Q: What does r²SCAN give for LaPt4Ga [Cmmm]?
A: The number of 4s electrons per gallium atom in filled states is 1.2, the centre of gravity of the occupied Ga 4s states with respect to the Fermi energy is -7.65 eV, the number of 4p electrons per gallium atom in filled states is 2.3 and the centre of gravity of the occupied Ga 4p states with respect to the Fermi energy is -4.19 eV.

Q: What does r²SCAN give for Ba3Sr3Ca [P63/m]?
A: The resistivity–mean free path product along the worst axis is 328 ×10⁻¹⁶ Ω m² and the transport spin polarization P_t is 78 %.

Task: estimate the r²SCAN result for Zr2Ta3Rh [P63/mmc].
Answer: colour parameter L* 82, CIELAB a* (+ red, − green) 0.00, colour coordinate b* 8 and CIELAB chroma C* 8

Q: What does r2SCAN+U+rVV10 give for KAlVBr6 [P-31c, no. 163]?
A: The volume per atom is 30.3 Å³ per atom.

Q: What does HSE give for FePd2F8 [C2/m, no. 12]?
A: The magnitude of the largest Fe magnetic moment within atomic spheres is 4.11 Bohr magnetons, the magnitude of the largest Pd magnetic moment within atomic spheres is 0.30 Bohr magnetons and the magnitude of the largest F magnetic moment within atomic spheres is 0.10 Bohr magnetons.

Task: estimate the r²SCAN result for AgZnGa [C2/m, no. 12].
Answer: real part of the dielectric function at 633 nm -19 and ε_2 at 633 nm 19

Q: What does r²SCAN give for hexagonal PuH3 [P63/mmc, no. 194]?
A: The calculated direct band gap is 0.17 eV and the calculated E_gap with SO coupling is 0.00 eV.

Q: What does r²SCAN give for Sr2PtAl7 [P-4m2, no. 115]?
A: The intensity reflection coefficient at 450 nm is 59 %, the intensity reflection coefficient at 550 nm is 60 %, the intensity reflection coefficient at 633 nm is 61 % and the intensity reflection coefficient at 650 nm is 60 %.

Q: What does r2SCAN+rVV10 give for C8H17Cl4N3O4Sn [Ima2, no. 46]?
A: The conduction-band effective mass along c is 5.2 m₀, the electron effective mass along a is 8.0 m₀ and the electron effective mass along b is 10 m₀.

Q: What does r²SCAN give for Ta3Nb4W [P4/mmm, no. 123]?
A: The small-sphere absorption in water over the 400–700 nm range is 14 μm²/μm³ and the small-sphere absorption in water over the 700–1350 nm range is 5.3 μm²/μm³.

Task: estimate the r2SCAN+rVV10 result for MnGeON [P4/nmm].
Answer: density of states at the Fermi level 0.011 per eV per atom

Task: estimate the r2SCAN+rVV10 result for Li2SnSe3 [Cc].
Answer: average volume of lithium atoms by Bader partitioning 3.8 Å^3, average volume of tin atoms by Bader partitioning 21.2 Å^3 and average volume of selenium atoms by Bader partitioning 40.9 Å^3

Task: estimate the r²SCAN result for CaCo2GeN [Cmcm, no. 63].
Answer: volume per atom 13.5 Å³ per atom

Q: What does r²SCAN give for EuZrSe3 [Pnma, no. 62]?
A: The max. atomic-sphere spin moment m_s is 6.81 Bohr magnetons and the altermagnetic stabilisation energy, min E_other − min E_AM is -0.7 meV per magnetic atom.

Task: estimate the r²SCAN result for ScPtGaAl [Cmc21, no. 36].
Answer: real part of the dielectric function at 633 nm -2.1 and ε_2 at 633 nm 21

Q: What does r2SCAN+rVV10 give for Ba3Sb2O [Pbam, no. 55]?
A: The number of 5p electrons per barium atom in filled states is 5.9, the mean energy of the filled barium 5p states measured from the valence band edge is -13.18 eV, the number of 5s electrons per antimony atom in filled states is 1.8, the mean energy of the filled antimony 5s states measured from the valence band edge is -8.51 eV, the number of 5p electrons per antimony atom in filled states is 4.4 and the mean energy of the filled antimony 5p states measured from the valence band edge is -1.61 eV.

Task: estimate the r2SCAN+U result for Ba3MnMo2O9 [C2, no. 5].
Answer: net magnetization 0.17 T

Q: What does r²SCAN give for CuCoS2 [P21/m, no. 11]?
A: The calculated direct band gap is 1.03 eV.

Task: estimate the r²SCAN result for Chevrel phase CaMo6S8.
Answer: density of states at the Fermi level 0.68 per eV per atom

Task: estimate the r2SCAN+U result for CrP3O9 [P-6c2, no. 188].
Answer: E(VB) − E(VB−1) in the spin channel of the valence-band maximum 0.00 eV

Q: What does GW (G0W0 from HSE06) give for ordered GeTe0.5Se0.5 [R3m, no. 160]?
A: The calculated bandgap energy is 0.56 eV.

Task: estimate the r2SCAN+U result for MnAs2O7 [P21, no. 4].
Answer: volume per atom 13.1 Å³ per atom

Task: estimate the r2SCAN+rVV10 result for C26H30Co2N16O6 [P-1, no. 2].
Answer: elastic stiffness constant C44 7.8 GPa, elastic stiffness constant C55 5.5 GPa, elastic stiffness constant C66 9.2 GPa, elastic stiffness constant C14 -0.7 GPa, elastic stiffness constant C15 -1.1 GPa and elastic stiffness constant C16 -0.4 GPa

Task: estimate the r2SCAN+rVV10 result for Y5Bi4Sb [I4/m, no. 87].
Answer: K_0 61 GPa

Q: What does r2SCAN+rVV10 give for Cs2CoPt2Se4 [Fmmm, no. 69]?
A: The m_e* (DOS) is 4.2 m₀, the N_C (300 K) is 2.1e+20 cm⁻³, the separation between the lowest conduction band and the next one of the same spin is 0.16 eV, the hole eff. mass is 12 m₀, the valence-band density-of-states effective mass is 9.8 m₀ and the N_V (300 K) is 7.7e+20 cm⁻³.

Q: What does r2SCAN+rVV10 give for Na2InAsTe4 [P2/m, no. 10]?
A: The hole effective mass along a is 0.29 m₀, the hole eff. mass (b direction) is 0.51 m₀ and the effective mass of holes along c* is 2.7 m₀.

Task: estimate the r2SCAN+rVV10 shifted to the HSE06 gap result for C2H5N5 [P21/c, no. 14].
Answer: lowest photon energy with direct absorption coefficient α_dir ≥ 1 μm⁻¹ 5.46 eV, calculated absorption onset relative to the band gap 0.24 eV, lowest photon energy with direct absorption coefficient α_dir ≥ 10 μm⁻¹ 5.69 eV, α_dir(589 nm) 0.00 per μm and ideal solar cell efficiency for a 0.5 μm thick absorber with direct absorption only 0.0 %

Task: estimate the r²SCAN result for CoNi2Rh [Ama2].
Answer: average volume of cobalt atoms by Bader partitioning 10.3 Å^3, average volume of nickel atoms by Bader partitioning 10.6 Å^3 and average volume of rhodium atoms by Bader partitioning 14.7 Å^3

Q: What does r²SCAN give for TiCoZn2 [P21/m, no. 11]?
A: The V_zz at the Ti nucleus is -2.43 ×10²¹ V/m², the asymmetry parameter η of the Ti EFG tensor is 0.37, the unsigned quadrupole coupling constant (QCC) of Ti is 14.5 MHz, the highest zero-field quadrupole resonance frequency of the Ti nuclei is 3.07 MHz, the V_zz at the Co nucleus is 1.79 ×10²¹ V/m² and the asymmetry parameter η of the Co EFG tensor is 0.58.

Task: estimate the r²SCAN result for Cr [Pm-3n].
Answer: plasma frequency 3.68 eV, √⟨v_F²⟩ 3.70 ×10⁵ m/s and bulk resistivity × electron mean free path 14.1 ×10⁻¹⁶ Ω m²

Task: estimate the r²SCAN result for MnAg3Zn4 [P4/mmm] (remark: metallic, and in good metals electrons carry most of the heat).
Answer: K/μ 3.26, longitudinal elastic wave velocity (v_l) 4.09 km s⁻¹, transverse acoustic velocity 1.91 km s⁻¹, v_m 2.15 km s⁻¹, Debye temp. 258 K and theoretical minimum κ_L 0.72 W/m-K

Task: estimate the r²SCAN result for Ti4IrIn [C2/m, no. 12].
Answer: plasma frequency 3.07 eV, √⟨v_F²⟩ 3.19 ×10⁵ m/s, bulk resistivity × electron mean free path 17.5 ×10⁻¹⁶ Ω m², lowest Drude plasma frequency 1.93 eV, maximum Drude plasma frequency 3.82 eV and ρ × λ (best axis) 11.1 ×10⁻¹⁶ Ω m²